Calculated properties

Calculations on Mg diffusion along the Σ5 (210)[001] symmetric tilt grain boundary in fcc Rh with DFT-r2SCAN (remark: this method missed its lab check) yield a vacancy-mediated migration barrier of substitutional Mg on Rh sites along [001], as an Mg–vacancy pair of 1.70 eV, a vacancy-mediated migration barrier of substitutional Mg on Rh sites along [1-20], as an Mg–vacancy pair of 1.98 eV, a Mg interstitial(cy) migration barrier along [001] of 1.18 eV and a Mg interstitial(cy) migration barrier along [1-20] of 1.56 eV.